Calculated properties

LaSbRu2O6 [R3] was studied in MACE-MPA-0 (machine-learned potential), where its elastic constant C44 equals 43.33 GPa, its Poisson's ratio (Hill average) equals 0.381, its longitudinal speed of sound in a polycrystal equals 4.969 km/s, its transverse speed of sound in a polycrystal equals 2.180 km/s and its elastic Debye temperature equals 314.8 K.

Within SevenNet-l3i5 (machine-learned potential), YSi2TaO8 [I-4m2, no. 119] is found to have an elastic constant C44 of 83.27 GPa, a Poisson's ratio (Hill average) of 0.310, a longitudinal speed of sound in a polycrystal of 7.665 km/s, a transverse speed of sound in a polycrystal of 4.019 km/s and an elastic Debye temperature of 596.0 K.

Within MACE-MPA-0 (machine-learned potential), HgSiNP [P3m1, no. 156] is found to have an elastic constant C44 of 22.49 GPa, a Poisson's ratio (Hill average) of 0.370, a longitudinal speed of sound in a polycrystal of 4.561 km/s, a transverse speed of sound in a polycrystal of 2.070 km/s and an elastic Debye temperature of 266.0 K.

Within GGA-PBEsol, fluorite-type PtGa2 [Fm-3m, no. 225] is found to have an elastic constant C44 of 29.63 GPa.

AlGaP2 [P3m1, no. 156] was studied in GFN1-xTB (tight binding), where its elastic constant C44 equals 30.40 GPa.

Within PET-MAD-S 1.6 (machine-learned potential), LiCuFBr [R3m, no. 160] is found to have an elastic constant C44 of 9.86 GPa.

Within Stillinger-Weber (force field), Cd3Hg3S5Te [P3m1, no. 156] is found to have an elastic constant C44 of 25.02 GPa, a Poisson's ratio (Hill average) of 0.305, a longitudinal speed of sound in a polycrystal of 3.908 km/s, a transverse speed of sound in a polycrystal of 2.069 km/s and an elastic Debye temperature of 231.5 K.

Within PET-MAD-S 1.6+D3(BJ) (machine-learned potential), GaAlAsSb [R3m] is found to have an elastic constant C44 of 30.03 GPa.

Within PET-OMat-S (machine-learned potential), Co2AgCu [P-6m2] is found to have an elastic constant C44 of 40.53 GPa, a Poisson's ratio (Hill average) of 0.337, a longitudinal speed of sound in a polycrystal of 4.800 km/s, a transverse speed of sound in a polycrystal of 2.381 km/s and an elastic Debye temperature of 338.4 K.

Within rigid-ion Morse (force field), Mg2Zn3O5 [R3m, no. 160] is found to have an elastic constant C44 of 29.95 GPa, a Poisson's ratio (Hill average) of 0.385, a longitudinal speed of sound in a polycrystal of 6.364 km/s, a transverse speed of sound in a polycrystal of 2.753 km/s and an elastic Debye temperature of 406.4 K.

WS3 (tungsten trisulphide) [P6/mmm, no. 191] was studied in PET-MAD-S 1.6 (machine-learned potential), where its elastic constant C44 equals 18.08 GPa, its Poisson's ratio (Hill average) equals 0.296, its longitudinal speed of sound in a polycrystal equals 5.654 km/s, its transverse speed of sound in a polycrystal equals 3.041 km/s and its elastic Debye temperature equals 336.6 K.

Within PET-OMat-S (machine-learned potential), TaTiC2 [P4/mmm, no. 123] is found to have an elastic constant C44 of 158.4 GPa, a Poisson's ratio (Hill average) of 0.228, a longitudinal speed of sound in a polycrystal of 7.370 km/s, a transverse speed of sound in a polycrystal of 4.377 km/s and an elastic Debye temperature of 653.8 K.

Within MACE-MPA-0 (machine-learned potential), LiPdGa6 [P4/mmm, no. 123] (remark: doubtful: it relaxed to a cell whose proportions differ from the given one's by over 8%) is found to have an elastic constant C44 of 16.10 GPa, a Poisson's ratio (Hill average) of 0.392, a longitudinal speed of sound in a polycrystal of 3.480 km/s, a transverse speed of sound in a polycrystal of 1.465 km/s and an elastic Debye temperature of 184.5 K.

Ga2BC2 [I4/mmm, no. 139] was studied in PET-OMAD-S (machine-learned potential), where its elastic constant C44 equals 5.13 GPa.

Within PET-OMAD-S+D3(BJ) (machine-learned potential), Cd2AsCl [P3m1] is found to have an elastic constant C44 of 5.61 GPa and a Poisson's ratio (Hill average) of 0.383.

Within SevenNet-l3i5 (machine-learned potential), Sc4GaN5 [I4/mmm, no. 139] is found to have an elastic constant C44 of 136.8 GPa, a Poisson's ratio (Hill average) of 0.238, a longitudinal speed of sound in a polycrystal of 8.819 km/s, a transverse speed of sound in a polycrystal of 5.172 km/s and an elastic Debye temperature of 761.7 K.